Calculated properties

compound	theory	remark	result
reaction Mo((CH3)3CN)(N(CH3)2)2* → Mo(N(CH3)2)2* + (CH3)3CN* on Si-terminated tetragonal MoSi2(112)	harmonic transition-state theory on RPBE//rev-vdW-DF2	the barrier may be far too high, as the path may not begin at the reactant's lowest pose	log10 of the rate constant of the forward reaction in s⁻¹ at 200 °C 1.5; log10 of the rate constant of the forward reaction in s⁻¹ at 300 °C 3.5; log10 of the rate constant of the forward reaction in s⁻¹ at 400 °C 4.9; log10 of the reverse rate constant in s⁻¹ at 300 °C, per site at unit coverages -2.1
HCHO* → HCO* + H* on the Si-terminated C54-TiSi2(111) surface	RPBE//rev-vdW-DF2	not checked against measurements	reaction energy at infinite separation of the adsorbed species 0.35 eV